Computed values

a photodiode's simulation (drift-diffusion, with HSE06's gap and AMSET on r²SCAN's bands) gives the potassium zinc oxide K$_{2}$ZnO$_{2}$ (Ibam) (wavelength: 320, thickness: 2000, diameter: 50, bias: 3, gap: HSE06, bands: semilocal) a QE (λ = 320 nm) of 94 %.